Compound  Functional  Enthalpy of reaction at 298 K [eV]
the reaction RuO4(g) + 4 CH3CH(CH3)OH(g) → Ru(s) + 4 CH3C(CH3)O(g) + 4 H2O(g)  CCSD(T) with measured sublimation enthalpies  -5.51